When GaAlNAs (Pmc2_1, No. 26) is calculated with PET-OMat-S (machine-learned potential), the shear modulus (Hill average) is 59.65 GPa, the Young's modulus (Hill average) is 149.7 GPa, the highest zone-centre vibration of the computed cell is 514.1 cm⁻¹, the Poisson's ratio (Hill average) is 0.254, the Vickers hardness (empirical estimate) is 9.008 GPa and the longitudinal speed of sound in a polycrystal is 6.214 km/s.
When Sb4Te4SeS (P2/m) is calculated with rVV10, the shear modulus (Hill average) is 20.52 GPa, the Young's modulus (Hill average) is 51.66 GPa, the Poisson's ratio (Hill average) is 0.259, the longitudinal speed of sound in a polycrystal is 3.289 km/s, the transverse speed of sound in a polycrystal is 1.876 km/s and the elastic Debye temperature is 196.4 K.
We ran PET-MAD-S 1.6 (machine-learned potential) on AcNaTe2 (P6_3/mmc, No. 194) and found that its shear modulus (Hill average) is 9.37 GPa, its Young's modulus (Hill average) is 25.03 GPa, its elastic constant C11 is 47.20 GPa, its elastic constant C12 is 15.72 GPa, its elastic constant C13 is 13.17 GPa and its elastic constant C33 is 51.12 GPa.
When Ga2Al2P3Sb (Cmm2) is calculated with PET-OMAD-S (machine-learned potential), the shear modulus (Hill average) is 38.67 GPa, the Young's modulus (Hill average) is 98.19 GPa, the highest zone-centre vibration of the computed cell is 404.6 cm⁻¹, the Poisson's ratio (Hill average) is 0.270, the Vickers hardness (empirical estimate) is 5.839 GPa and the longitudinal speed of sound in a polycrystal is 5.667 km/s.
We ran PET-OMAD-S (machine-learned potential) on SbTeSe (C2/m) and found that its shear modulus (Hill average) is 12.77 GPa, its Young's modulus (Hill average) is 33.51 GPa, its Poisson's ratio (Hill average) is 0.312, its longitudinal speed of sound in a polycrystal is 2.698 km/s, its transverse speed of sound in a polycrystal is 1.410 km/s and its elastic Debye temperature is 154.1 K.
When Ir6Zr2HfSc3 (C2/m, No. 12) is calculated with PET-MAD-S 1.6 (machine-learned potential), the shear modulus (Hill average) is 56.60 GPa, the Young's modulus (Hill average) is 152.2 GPa, the highest zone-centre vibration of the computed cell is 255.5 cm⁻¹, the energy of mixing from ScHfIr2 and ScZrIr2 in the Cmmm structure is -0.202 meV/atom, the Poisson's ratio (Hill average) is 0.344 and the longitudinal speed of sound in a polycrystal is 4.246 km/s.
We ran EAM (force field) on W4TaAl (Cmmm, No. 65) and found that its shear modulus (Hill average) is 102.4 GPa, its Young's modulus (Hill average) is 265.6 GPa, its Poisson's ratio (Hill average) is 0.297, its longitudinal speed of sound in a polycrystal is 4.742 km/s, its transverse speed of sound in a polycrystal is 2.549 km/s and its elastic Debye temperature is 332.4 K.
We ran PET-OMat-S (machine-learned potential) on Cd6S2Se3Te (P3m1) and found that its shear modulus (Hill average) is 14.97 GPa, its Young's modulus (Hill average) is 40.42 GPa, its elastic constant C11 is 66.42 GPa, its elastic constant C12 is 36.82 GPa, its elastic constant C13 is 30.91 GPa and its elastic constant C33 is 74.86 GPa.
When Be2SnSiP4 (I-4) is calculated with MACE-MPA-0 (machine-learned potential), the shear modulus (Hill average) is 46.83 GPa, the Young's modulus (Hill average) is 116.9 GPa, the elastic constant C11 is 117.5 GPa, the elastic constant C12 is 56.52 GPa, the elastic constant C13 is 57.26 GPa and the elastic constant C33 is 118.8 GPa.
When YSeF (P-6m2, No. 187) is calculated with PET-MAD-S 1.6 (machine-learned potential), the shear modulus (Hill average) is 47.84 GPa, the Young's modulus (Hill average) is 122.6 GPa, the elastic constant C11 is 183.0 GPa, the elastic constant C12 is 94.24 GPa, the elastic constant C13 is 36.44 GPa and the elastic constant C33 is 157.2 GPa.
We ran GGA-PBEsol on ordered InAs0.6Sb0.4 (R3m, No. 160) and found that its shear modulus (Hill average) is 22.16 GPa, its Young's modulus (Hill average) is 57.79 GPa, its elastic constant C11 is 82.04 GPa, its elastic constant C12 is 35.49 GPa, its elastic constant C13 is 29.29 GPa and its elastic constant C33 is 90.63 GPa.
When AuPO4 (I-4, No. 82) is calculated with GGA-PBEsol, the shear modulus (Hill average) is 44.43 GPa, the Young's modulus (Hill average) is 107.1 GPa, the elastic constant C11 is 236.0 GPa, the elastic constant C12 is -52.82 GPa and the elastic constant C13 is 39.89 GPa.
When HgCd4SeTe4 (I-4, No. 82) is calculated with Stillinger-Weber (force field), the shear modulus (Hill average) is 20.39 GPa, the Young's modulus (Hill average) is 53.08 GPa, the elastic constant C11 is 68.55 GPa, the elastic constant C12 is 31.13 GPa, the elastic constant C13 is 33.91 GPa and the elastic constant C33 is 65.96 GPa.
When KRb3Cl4F4 (Amm2) is calculated with SevenNet-l3i5 (machine-learned potential), the shear modulus (Hill average) is 6.61 GPa, the Young's modulus (Hill average) is 17.53 GPa, the highest zone-centre vibration of the computed cell is 398.1 cm⁻¹, the energy of mixing from RbClF and KClF in the I4/mmm structure is 2.683 meV/atom, the Poisson's ratio (Hill average) is 0.325 and the longitudinal speed of sound in a polycrystal is 3.035 km/s.
We ran MACE-MPA-0 (machine-learned potential) on CaAg2TiS4 (I-4) and found that its shear modulus (Hill average) is 9.43 GPa, its Young's modulus (Hill average) is 26.43 GPa, its elastic constant C11 is 52.90 GPa, its elastic constant C12 is 37.97 GPa, its elastic constant C13 is 41.67 GPa and its elastic constant C33 is 56.47 GPa.
We ran PET-OMat-S (machine-learned potential) on MoNb2TiN4 (P3m1, No. 156) and found that its shear modulus (Hill average) is 198.7 GPa, its Young's modulus (Hill average) is 488.6 GPa, its elastic constant C11 is 519.5 GPa, its elastic constant C12 is 158.9 GPa, its elastic constant C13 is 168.7 GPa and its elastic constant C33 is 705.7 GPa.